Relaxed structures from a DFT study of a neutral Te atom on Si's site in clean Si(001)-2×1, with its top layer of As

They can include metastable forms and reference structures, such as a clean host or a free molecule. Learned potentials proposed many of the starting structures, and made any amorphous part.

A slab (As16H32Si207Te), relaxed in r2SCAN+rVV10 with the first 64 atoms held:
256
Lattice="15.3748 0 0 0 15.3748 0 0 0 32.5" pbc="T T F"
H 1.133 1.922 6
H 2.711 1.922 6
H 4.977 1.922 6
H 6.554 1.922 6
H 8.82 1.922 6
H 10.398 1.922 6
H 12.664 1.922 6
H 14.242 1.922 6
H 1.133 5.766 6
H 2.711 5.766 6
H 4.977 5.766 6
H 6.554 5.766 6
H 8.82 5.766 6
H 10.398 5.766 6
H 12.664 5.766 6
H 14.242 5.766 6
H 1.133 9.609 6
H 2.711 9.609 6
H 4.977 9.609 6
H 6.554 9.609 6
H 8.82 9.609 6
H 10.398 9.609 6
H 12.664 9.609 6
H 14.242 9.609 6
H 1.133 13.453 6
H 2.711 13.453 6
H 4.977 13.453 6
H 6.554 13.453 6
H 8.82 13.453 6
H 10.398 13.453 6
H 12.664 13.453 6
H 14.242 13.453 6
Si 0 1.922 6.968
Si 3.844 1.922 6.968
Si 7.687 1.922 6.968
Si 11.531 1.922 6.968
Si 0 5.766 6.968
Si 3.844 5.766 6.968
Si 7.687 5.766 6.968
Si 11.531 5.766 6.968
Si 0 9.609 6.968
Si 3.844 9.609 6.968
Si 7.687 9.609 6.968
Si 11.531 9.609 6.968
Si 0 13.453 6.968
Si 3.844 13.453 6.968
Si 7.687 13.453 6.968
Si 11.531 13.453 6.968
Si 0 0 8.327
Si 3.844 0 8.327
Si 7.687 0 8.327
Si 11.531 0 8.327
Si 0 3.844 8.327
Si 3.844 3.844 8.327
Si 7.687 3.844 8.327
Si 11.531 3.844 8.327
Si 0 7.687 8.327
Si 3.844 7.687 8.327
Si 7.687 7.687 8.327
Si 11.531 7.687 8.327
Si 0 11.531 8.327
Si 3.844 11.531 8.327
Si 7.687 11.531 8.327
Si 11.531 11.531 8.327
Si 1.922 0.001 9.679
Si 5.765 0 9.688
Si 9.609 0 9.68
Si 13.453 0 9.688
Si 1.922 3.843 9.68
Si 5.765 3.844 9.689
Si 9.609 3.843 9.68
Si 13.453 3.843 9.689
Si 1.922 7.688 9.68
Si 5.766 7.687 9.689
Si 9.609 7.688 9.68
Si 13.453 7.688 9.689
Si 1.922 11.53 9.679
Si 5.765 11.531 9.688
Si 9.609 11.531 9.68
Si 13.453 11.531 9.689
Si 1.922 1.922 11.036
Si 9.608 1.922 11.035
Si 1.922 5.766 11.035
Si 9.608 5.766 11.034
Si 1.922 9.609 11.036
Si 9.608 9.61 11.035
Si 1.923 13.453 11.032
Si 5.765 13.453 11.05
Si 9.608 13.453 11.034
Si 13.454 13.453 11.05
Si 5.765 1.922 11.051
Si 13.454 1.922 11.052
Si 5.765 5.766 11.05
Si 13.454 5.766 11.051
Si 5.765 9.609 11.051
Si 13.454 9.61 11.052
Si 0.01 1.921 12.403
Si 3.835 1.922 12.403
Si 7.696 1.921 12.402
Si 11.521 1.92 12.401
Si 0.01 5.766 12.401
Si 3.834 5.765 12.402
Si 7.696 5.766 12.401
Si 11.521 5.766 12.4
Si 0.01 9.611 12.403
Si 3.835 9.609 12.403
Si 7.696 9.61 12.402
Si 11.521 9.611 12.401
Si 0.012 13.453 12.398
Si 3.833 13.453 12.4
Si 7.696 13.453 12.401
Si 11.521 13.453 12.398
Si 7.699 -0.001 13.761
Si 0.018 3.844 13.761
Si 3.83 3.844 13.762
Si 7.699 3.844 13.76
Si 11.517 3.843 13.759
Si 0.018 7.687 13.761
Si 3.83 7.687 13.762
Si 7.699 7.688 13.76
Si 11.517 7.688 13.759
Si 0.018 11.535 13.76
Si 3.829 11.532 13.76
Si 7.699 11.532 13.761
Si 11.516 11.534 13.759
Si 0.017 15.371 13.76
Si 3.828 15.373 13.76
Si 11.516 15.372 13.759
Si 5.765 3.844 15.093
Si 9.608 3.842 15.147
Si 13.454 3.842 15.086
Si 5.765 7.687 15.093
Si 9.608 7.69 15.147
Si 13.454 7.689 15.085
Si 5.763 11.535 15.091
Si 9.608 11.535 15.149
Si 13.454 11.539 15.084
Si 5.763 15.371 15.091
Si 9.608 15.371 15.148
Si 13.453 15.367 15.084
Si 1.924 -0.001 15.152
Si 1.924 3.844 15.153
Si 1.924 7.687 15.153
Si 1.924 11.532 15.152
Si 5.757 1.919 16.435
Si 13.459 1.914 16.424
Si 5.762 5.766 16.443
Si 13.46 5.766 16.43
Si 5.756 9.613 16.435
Si 13.459 9.617 16.424
Si 5.764 13.453 16.445
Si 13.448 13.453 16.443
Si 1.925 1.922 16.524
Si 9.606 1.919 16.517
Si 1.929 5.766 16.526
Si 9.605 5.766 16.515
Si 1.925 9.61 16.524
Si 9.606 9.612 16.517
Si 1.926 13.453 16.525
Si 9.603 13.453 16.527
Si 3.888 1.926 17.849
Si 7.636 1.91 17.83
Si 11.581 1.906 17.82
Si 15.329 1.917 17.834
Si 7.645 5.766 17.841
Si 11.576 5.766 17.821
Si 15.332 5.766 17.837
Si 3.888 9.605 17.849
Si 7.636 9.621 17.83
Si 11.581 9.625 17.82
Si 15.329 9.614 17.834
Si 3.89 13.453 17.85
Si 11.567 13.453 17.847
Si 15.331 13.452 17.836
Si 3.891 5.765 17.853
Si 7.64 13.453 17.851
Si 3.909 0.003 19.207
Si 7.616 0.002 19.21
Si 11.588 0.003 19.206
Si 3.92 3.845 19.216
Si 7.593 3.833 19.187
Si 11.635 3.834 19.166
Si 15.317 3.84 19.19
Si 3.921 7.686 19.216
Si 7.593 7.699 19.188
Si 11.636 7.697 19.166
Si 15.317 7.691 19.19
Si 3.909 11.528 19.207
Si 7.616 11.529 19.21
Si 11.588 11.528 19.205
Si 15.312 11.533 19.195
Si 15.311 15.372 19.196
Si 9.628 3.721 20.319
Si 9.628 7.81 20.32
Si 1.92 0.002 20.429
Si 9.601 0.007 20.44
Si 1.92 3.843 20.427
Si 1.921 7.688 20.427
Si 1.92 11.529 20.429
Si 9.602 11.524 20.44
Si 5.762 0.009 20.703
Si 13.462 3.832 20.682
Si 5.771 3.865 20.722
Si 5.771 7.666 20.723
Si 13.462 7.699 20.682
Si 5.762 11.523 20.703
Si 13.454 11.536 20.679
Si 13.453 15.37 20.679
Si 1.918 1.923 21.733
Si 1.874 5.765 21.726
Si 1.918 9.608 21.734
Si 1.919 13.453 21.73
Si 9.604 13.453 21.735
Si 9.588 1.916 21.78
Te 9.347 5.765 21.817
Si 9.588 9.616 21.78
Si 5.762 1.931 22.119
Si 13.455 1.911 22.09
Si 13.441 5.766 22.072
Si 5.762 9.601 22.119
Si 13.456 9.621 22.091
Si 5.761 13.453 22.102
Si 13.45 13.453 22.095
Si 5.77 5.766 22.17
Si 3.628 5.765 23.227
Si 0.169 1.921 23.255
Si 3.657 1.933 23.267
Si 11.369 1.932 23.265
Si 7.839 1.958 23.324
Si 0.142 5.766 23.261
Si 11.412 5.766 23.349
Si 0.17 9.609 23.256
Si 3.657 9.598 23.268
Si 7.839 9.574 23.323
Si 11.369 9.601 23.265
Si 0.173 13.453 23.255
Si 3.661 13.453 23.261
Si 7.859 13.453 23.261
Si 11.354 13.453 23.257
Si 6.997 5.767 24.273
As 0.635 -0.001 24.683
As 3.188 0.002 24.686
As 10.885 0.004 24.686
As 0.617 3.842 24.682
As 10.932 3.833 24.709
As 3.176 3.863 24.681
As 0.617 7.689 24.682
As 3.178 7.667 24.682
As 10.931 7.698 24.709
As 0.636 11.532 24.683
As 3.188 11.529 24.686
As 8.329 11.536 24.687
As 10.884 11.528 24.687
As 8.33 15.371 24.687
As 8.329 3.786 24.862
As 8.33 7.746 24.86

A slab (As16H32Si207Te), relaxed in r2SCAN+rVV10 with the first 64 atoms held:
256
Lattice="15.3748 0 0 0 15.3748 0 0 0 32.5" pbc="T T F"
H 1.133 1.922 6
H 2.711 1.922 6
H 4.977 1.922 6
H 6.554 1.922 6
H 8.82 1.922 6
H 10.398 1.922 6
H 12.664 1.922 6
H 14.242 1.922 6
H 1.133 5.766 6
H 2.711 5.766 6
H 4.977 5.766 6
H 6.554 5.766 6
H 8.82 5.766 6
H 10.398 5.766 6
H 12.664 5.766 6
H 14.242 5.766 6
H 1.133 9.609 6
H 2.711 9.609 6
H 4.977 9.609 6
H 6.554 9.609 6
H 8.82 9.609 6
H 10.398 9.609 6
H 12.664 9.609 6
H 14.242 9.609 6
H 1.133 13.453 6
H 2.711 13.453 6
H 4.977 13.453 6
H 6.554 13.453 6
H 8.82 13.453 6
H 10.398 13.453 6
H 12.664 13.453 6
H 14.242 13.453 6
Si 0 1.922 6.968
Si 3.844 1.922 6.968
Si 7.687 1.922 6.968
Si 11.531 1.922 6.968
Si 0 5.766 6.968
Si 3.844 5.766 6.968
Si 7.687 5.766 6.968
Si 11.531 5.766 6.968
Si 0 9.609 6.968
Si 3.844 9.609 6.968
Si 7.687 9.609 6.968
Si 11.531 9.609 6.968
Si 0 13.453 6.968
Si 3.844 13.453 6.968
Si 7.687 13.453 6.968
Si 11.531 13.453 6.968
Si 0 0 8.327
Si 3.844 0 8.327
Si 7.687 0 8.327
Si 11.531 0 8.327
Si 0 3.844 8.327
Si 3.844 3.844 8.327
Si 7.687 3.844 8.327
Si 11.531 3.844 8.327
Si 0 7.687 8.327
Si 3.844 7.687 8.327
Si 7.687 7.687 8.327
Si 11.531 7.687 8.327
Si 0 11.531 8.327
Si 3.844 11.531 8.327
Si 7.687 11.531 8.327
Si 11.531 11.531 8.327
Si 1.922 0 9.68
Si 5.766 0 9.687
Si 9.61 0 9.68
Si 13.452 0.001 9.68
Si 1.922 3.843 9.681
Si 5.766 3.842 9.688
Si 9.61 3.843 9.681
Si 13.453 3.843 9.688
Si 1.922 7.687 9.681
Si 5.766 7.687 9.689
Si 9.609 7.687 9.681
Si 13.453 7.687 9.688
Si 1.922 11.532 9.681
Si 5.766 11.532 9.688
Si 9.61 11.532 9.681
Si 13.453 11.532 9.688
Si 1.922 1.921 11.037
Si 9.61 1.92 11.037
Si 13.453 1.917 11.044
Si 1.921 5.765 11.037
Si 9.61 5.765 11.037
Si 1.921 9.61 11.037
Si 9.61 9.61 11.037
Si 13.453 9.609 11.05
Si 1.921 13.454 11.037
Si 5.765 13.455 11.05
Si 9.61 13.454 11.037
Si 13.452 13.459 11.042
Si 5.766 1.92 11.05
Si 5.766 5.764 11.051
Si 13.453 5.765 11.051
Si 5.766 9.61 11.051
Si 0.004 1.916 12.398
Si 3.836 1.919 12.403
Si 7.697 1.919 12.403
Si 11.527 1.917 12.399
Si 0.008 5.764 12.403
Si 3.835 5.763 12.402
Si 7.696 5.763 12.402
Si 11.523 5.764 12.404
Si 0.008 9.61 12.403
Si 3.835 9.611 12.402
Si 7.696 9.611 12.402
Si 11.524 9.61 12.403
Si 0.002 13.46 12.396
Si 3.835 13.456 12.402
Si 7.696 13.456 12.402
Si 11.527 13.459 12.398
Si 0.004 11.54 13.75
Si 0.014 0 13.765
Si 3.832 0 13.766
Si 7.701 0 13.766
Si 11.518 0 13.766
Si 0.006 3.836 13.754
Si 3.829 3.84 13.761
Si 7.703 3.84 13.761
Si 11.525 3.837 13.756
Si 0.014 7.687 13.763
Si 3.829 7.687 13.758
Si 7.703 7.687 13.758
Si 11.518 7.687 13.763
Si 3.828 11.535 13.759
Si 7.703 11.535 13.759
Si 11.526 11.539 13.753
Si 5.766 0 15.1
Si 13.454 -0.001 15.098
Si 1.912 3.829 15.136
Si 5.767 3.836 15.091
Si 9.618 3.83 15.14
Si 13.453 3.842 15.096
Si 5.766 7.686 15.086
Si 13.454 7.686 15.097
Si 1.908 11.547 15.131
Si 5.766 11.539 15.088
Si 9.62 11.545 15.135
Si 13.453 11.53 15.095
Si 1.924 0 15.155
Si 9.608 0.001 15.155
Si 1.924 7.687 15.15
Si 9.608 7.686 15.151
Si 13.454 1.922 16.447
Si 5.767 5.76 16.429
Si 13.454 5.764 16.447
Si 5.766 9.614 16.425
Si 13.453 9.607 16.447
Si 13.454 13.45 16.445
Si 5.767 13.452 16.449
Si 1.926 1.922 16.528
Si 5.767 1.922 16.451
Si 9.608 1.92 16.529
Si 1.909 5.751 16.505
Si 9.623 5.752 16.508
Si 1.904 9.627 16.498
Si 9.624 9.623 16.502
Si 1.925 13.454 16.525
Si 9.608 13.452 16.526
Si 11.573 1.92 17.846
Si 15.335 1.921 17.845
Si 3.874 5.724 17.802
Si 7.657 5.724 17.808
Si 11.573 5.762 17.848
Si 15.336 5.763 17.848
Si 11.571 9.606 17.848
Si 15.335 9.607 17.847
Si 3.869 9.657 17.79
Si 7.659 9.651 17.8
Si 11.574 13.449 17.844
Si 15.336 13.449 17.844
Si 3.891 1.922 17.855
Si 7.643 1.92 17.855
Si 3.889 13.457 17.851
Si 7.644 13.455 17.852
Si 3.691 7.697 19.001
Si 7.827 7.692 19.024
Si 3.914 0 19.217
Si 3.92 3.844 19.221
Si 7.616 3.841 19.222
Si 11.593 3.841 19.208
Si 15.317 3.842 19.207
Si 11.599 7.683 19.211
Si 15.306 7.685 19.21
Si 3.915 11.532 19.212
Si 7.622 11.532 19.216
Si 11.595 11.527 19.205
Si 15.316 11.528 19.205
Si 7.621 15.373 19.218
Si 11.592 15.372 19.201
Si 15.318 15.372 19.201
Si 1.927 3.842 20.441
Si 9.609 3.84 20.442
Si 1.926 11.527 20.438
Si 9.611 11.526 20.44
Si 1.925 15.373 20.438
Si 9.611 15.371 20.439
Si 1.898 7.683 20.46
Si 9.635 7.679 20.468
Si 5.769 3.814 20.732
Si 13.455 3.838 20.688
Si 13.453 7.684 20.684
Si 5.767 11.547 20.715
Si 13.456 11.529 20.687
Si 5.768 15.37 20.716
Si 13.455 15.37 20.676
Te 5.759 7.658 20.761
Si 1.924 1.919 21.745
Si 9.616 1.917 21.746
Si 1.922 13.45 21.741
Si 9.612 13.448 21.743
Si 9.596 5.75 21.766
Si 1.944 5.754 21.761
Si 1.941 9.612 21.755
Si 9.601 9.611 21.758
Si 5.77 1.911 22.138
Si 13.457 1.91 22.088
Si 13.457 5.765 22.09
Si 13.457 9.604 22.091
Si 5.768 13.45 22.128
Si 13.455 13.454 22.089
Si 5.774 5.45 22.434
Si 5.773 9.852 22.362
Si 0.166 1.913 23.257
Si 3.657 1.922 23.286
Si 7.882 1.921 23.287
Si 11.374 1.911 23.258
Si 0.169 5.759 23.264
Si 11.372 5.755 23.267
Si 0.171 9.606 23.263
Si 3.633 9.625 23.348
Si 11.37 9.605 23.266
Si 3.658 13.446 23.279
Si 7.877 13.443 23.281
Si 0.167 13.452 23.256
Si 11.368 13.451 23.257
Si 3.629 5.728 23.365
Si 7.913 5.724 23.371
Si 7.91 9.623 23.351
As 0.576 3.827 24.7
As 10.966 3.822 24.703
As 0.604 7.684 24.702
As 10.939 7.681 24.704
As 0.594 11.536 24.696
As 10.945 11.536 24.698
As 3.143 11.553 24.739
As 8.396 11.551 24.742
As 0.63 15.369 24.688
As 3.183 15.368 24.7
As 8.355 15.367 24.701
As 10.907 15.367 24.689
As 3.126 3.807 24.753
As 8.418 3.801 24.758
As 3.162 7.684 24.754
As 8.381 7.681 24.757

A slab (As16H32Si207Te), relaxed in r2SCAN+rVV10 with the first 64 atoms held:
256
Lattice="15.3748 0 0 0 15.3748 0 0 0 32.5" pbc="T T F"
H 1.133 1.922 6
H 2.711 1.922 6
H 4.977 1.922 6
H 6.554 1.922 6
H 8.82 1.922 6
H 10.398 1.922 6
H 12.664 1.922 6
H 14.242 1.922 6
H 1.133 5.766 6
H 2.711 5.766 6
H 4.977 5.766 6
H 6.554 5.766 6
H 8.82 5.766 6
H 10.398 5.766 6
H 12.664 5.766 6
H 14.242 5.766 6
H 1.133 9.609 6
H 2.711 9.609 6
H 4.977 9.609 6
H 6.554 9.609 6
H 8.82 9.609 6
H 10.398 9.609 6
H 12.664 9.609 6
H 14.242 9.609 6
H 1.133 13.453 6
H 2.711 13.453 6
H 4.977 13.453 6
H 6.554 13.453 6
H 8.82 13.453 6
H 10.398 13.453 6
H 12.664 13.453 6
H 14.242 13.453 6
Si 0 1.922 6.968
Si 3.844 1.922 6.968
Si 7.687 1.922 6.968
Si 11.531 1.922 6.968
Si 0 5.766 6.968
Si 3.844 5.766 6.968
Si 7.687 5.766 6.968
Si 11.531 5.766 6.968
Si 0 9.609 6.968
Si 3.844 9.609 6.968
Si 7.687 9.609 6.968
Si 11.531 9.609 6.968
Si 0 13.453 6.968
Si 3.844 13.453 6.968
Si 7.687 13.453 6.968
Si 11.531 13.453 6.968
Si 0 0 8.327
Si 3.844 0 8.327
Si 7.687 0 8.327
Si 11.531 0 8.327
Si 0 3.844 8.327
Si 3.844 3.844 8.327
Si 7.687 3.844 8.327
Si 11.531 3.844 8.327
Si 0 7.687 8.327
Si 3.844 7.687 8.327
Si 7.687 7.687 8.327
Si 11.531 7.687 8.327
Si 0 11.531 8.327
Si 3.844 11.531 8.327
Si 7.687 11.531 8.327
Si 11.531 11.531 8.327
Si 1.922 0.001 9.68
Si 5.766 0.001 9.687
Si 9.609 0.001 9.68
Si 13.453 0.002 9.686
Si 1.922 3.843 9.681
Si 5.766 3.843 9.688
Si 9.609 3.843 9.681
Si 13.453 3.843 9.689
Si 1.922 7.686 9.681
Si 5.766 7.686 9.688
Si 9.609 7.686 9.681
Si 13.453 7.686 9.688
Si 1.922 11.532 9.681
Si 5.766 11.532 9.688
Si 9.609 11.532 9.681
Si 13.453 11.532 9.689
Si 1.922 1.921 11.037
Si 9.609 1.921 11.037
Si 1.921 5.764 11.036
Si 9.61 5.764 11.036
Si 1.921 9.609 11.035
Si 5.766 9.609 11.048
Si 9.61 9.609 11.035
Si 13.453 9.609 11.048
Si 1.921 13.455 11.035
Si 5.765 13.455 11.049
Si 9.61 13.455 11.035
Si 13.453 13.458 11.047
Si 5.766 1.921 11.051
Si 13.453 1.921 11.051
Si 5.766 5.764 11.05
Si 13.453 5.764 11.051
Si 0.009 1.919 12.403
Si 3.835 1.921 12.403
Si 7.696 1.92 12.403
Si 11.522 1.92 12.403
Si 0.009 5.762 12.403
Si 3.835 5.762 12.401
Si 7.696 5.762 12.401
Si 11.522 5.762 12.403
Si 0.008 9.609 12.4
Si 3.835 9.61 12.4
Si 7.696 9.61 12.4
Si 11.524 9.609 12.4
Si 0.006 13.459 12.399
Si 3.835 13.458 12.4
Si 7.696 13.458 12.4
Si 11.525 13.459 12.399
Si 0.015 0.001 13.767
Si 3.832 0.001 13.767
Si 7.7 0.001 13.767
Si 11.516 0.001 13.767
Si 0.013 3.84 13.763
Si 3.83 3.841 13.763
Si 7.701 3.841 13.763
Si 11.518 3.84 13.763
Si 0.012 7.685 13.76
Si 3.828 7.686 13.757
Si 7.703 7.686 13.756
Si 11.519 7.686 13.76
Si 0.007 11.535 13.751
Si 3.828 11.534 13.754
Si 7.703 11.535 13.754
Si 11.524 11.535 13.752
Si 5.766 0.005 15.101
Si 13.453 -0.001 15.096
Si 5.766 3.835 15.095
Si 13.453 3.838 15.096
Si 1.922 7.684 15.146
Si 5.766 7.683 15.084
Si 9.609 7.684 15.146
Si 13.453 7.682 15.094
Si 1.914 11.544 15.132
Si 5.766 11.544 15.082
Si 9.617 11.544 15.132
Si 13.453 11.529 15.091
Si 1.925 0.004 15.157
Si 9.606 0.004 15.157
Si 1.922 3.833 15.151
Si 9.61 3.833 15.151
Si 13.453 1.919 16.448
Si 5.766 5.763 16.434
Si 13.453 5.76 16.442
Si 5.766 9.614 16.414
Si 13.452 9.604 16.439
Si 13.453 13.448 16.44
Si 5.766 13.455 16.445
Si 1.931 1.921 16.538
Si 5.765 1.923 16.458
Si 9.6 1.921 16.538
Si 1.913 5.759 16.515
Si 9.618 5.759 16.516
Si 1.903 9.622 16.493
Si 9.627 9.622 16.493
Si 1.924 13.452 16.521
Si 9.607 13.452 16.522
Si 11.572 1.917 17.846
Si 15.334 1.918 17.846
Si 3.883 5.729 17.827
Si 7.649 5.73 17.828
Si 11.575 5.753 17.844
Si 15.332 5.754 17.844
Si 11.573 9.604 17.839
Si 15.332 9.604 17.839
Si 3.874 9.662 17.792
Si 7.657 9.662 17.792
Si 11.572 13.448 17.837
Si 15.334 13.448 17.837
Si 3.888 13.467 17.846
Si 7.644 13.467 17.846
Si 3.894 1.929 17.868
Si 7.637 1.929 17.868
Si 3.765 7.716 19.062
Si 7.765 7.716 19.063
Si 3.92 0 19.225
Si 7.611 0 19.224
Si 3.929 3.846 19.247
Si 7.602 3.846 19.246
Si 11.588 3.836 19.21
Si 15.318 3.836 19.21
Si 11.595 7.678 19.197
Si 15.31 7.679 19.197
Si 3.9 11.542 19.205
Si 7.631 11.541 19.205
Si 11.594 11.525 19.196
Si 15.312 11.525 19.196
Si 11.588 15.365 19.199
Si 15.319 15.366 19.199
Si 1.923 3.833 20.447
Si 9.607 3.832 20.447
Si 1.917 11.524 20.433
Si 9.614 11.524 20.433
Si 1.925 15.372 20.436
Si 9.607 15.371 20.436
Si 1.902 7.663 20.459
Si 9.629 7.663 20.46
Si 13.453 3.835 20.685
Te 5.765 7.517 20.747
Si 13.453 7.681 20.675
Si 5.766 11.539 20.686
Si 13.453 11.523 20.679
Si 5.766 15.365 20.731
Si 13.453 15.359 20.669
Si 5.766 3.818 20.768
Si 1.925 9.602 21.737
Si 9.608 9.601 21.737
Si 1.922 13.446 21.735
Si 9.608 13.446 21.735
Si 1.921 1.91 21.755
Si 9.611 1.909 21.754
Si 1.944 5.74 21.771
Si 9.586 5.739 21.772
Si 13.453 1.896 22.075
Si 13.453 5.766 22.081
Si 13.453 9.601 22.084
Si 5.765 13.438 22.114
Si 13.453 13.442 22.085
Si 5.766 1.919 22.174
Si 5.766 9.716 22.201
Si 5.765 4.803 22.936
Si 0.15 1.902 23.25
Si 3.647 1.927 23.306
Si 7.886 1.927 23.306
Si 11.382 1.901 23.25
Si 0.157 5.747 23.255
Si 11.375 5.747 23.255
Si 0.167 9.591 23.256
Si 3.636 9.58 23.302
Si 7.896 9.58 23.302
Si 11.365 9.59 23.257
Si 0.168 13.441 23.252
Si 3.661 13.443 23.268
Si 7.87 13.442 23.269
Si 11.363 13.44 23.252
Si 3.629 5.707 23.375
Si 7.901 5.707 23.375
As 0.507 3.815 24.698
As 11.025 3.814 24.698
As 0.592 7.677 24.694
As 3.15 7.672 24.744
As 8.381 7.671 24.743
As 10.94 7.676 24.694
As 0.628 11.517 24.679
As 3.179 11.523 24.7
As 8.352 11.523 24.701
As 10.903 11.517 24.68
As 0.614 15.355 24.683
As 3.167 15.355 24.699
As 8.364 15.355 24.699
As 10.917 15.355 24.684
As 3.046 3.804 24.762
As 8.486 3.803 24.762
